Within PW91, Se substituting for Br in AgNaBr2 (R-3m) (1 in 14) (remark: doubtful: it includes the strain energy of another functional's geometry) is found to have a substitution energy of 1.98 eV. A lanthanum substitutional on calcium (8-fold site) in Ca₂SrMgSi₂ (P2₁/c) (1 in 8) was studied in PET-OMat-S+D3(BJ) (machine-learned potential), where its substitution energy equals -0.14 eV. An arsenic substitutional on selenium (next to 3 Hf) in ordered Hf₀.₅Zr₀.₅SeTe (P3m1) (1 in 8) was studied in r²SCAN (remark: doubtful: it includes the strain energy of another functional's geometry), where its substitution energy equals 1.75 eV. Sn substituting for Pt (next to 6 Se) in Pt3S2Se4 (P-3m1) (1 in 12) was studied in PBE+D3(BJ), where its substitution energy equals 0.10 eV. A chlorine substitutional on selenium (site 4 of 4) in Hf₂ZrS₂Se₄ (Cm) (1 in 12) was studied in SevenNet-0+D3(BJ) (machine-learned potential), where its substitution energy equals -0.95 eV. Within GGA-PBE, Cl substituting for S in Sn2SeS3 (R-3m) (1 in 12) is found to have a substitution energy of -0.58 eV. A tin substitutional on bismuth (site 3 of 3) in Bi₃AlO₆ (R3) (1 in 9) was studied in GGA-PBE, where its substitution energy equals 0.34 eV. A chlorine substitutional on sulfur (site 1 of 6) in ordered Hg₀.₅Zn₀.₅S (P3m1) (1 in 18) was studied in GGA-PBEsol, where its substitution energy equals 0.02 eV. Within GGA-PBEsol, Mo substituting for Nb in Ti2NbN3 (I4/mmm) (1 in 5) is found to have a substitution energy of 1.68 eV. An antimony substitutional on lead in ordered PbZr₀.₅Ti₀.₅O₃ (Pmm2) (1 in 8) was studied in GGA-PBEsol, where its substitution energy equals 1.51 eV. Within GGA-PBEsol, a germanium substitutional on silicon (next to 4 Mo, 2 Si and 4 W) in W₂Mo₃Si₃ (C2/c) (1 in 12) is found to have a substitution energy of 1.05 eV. A strontium substitutional on rubidium in RbFe₂As₂ (I4/mmm) (1 in 5) was studied in PET-OMat-S (machine-learned potential), where its substitution energy equals -0.75 eV.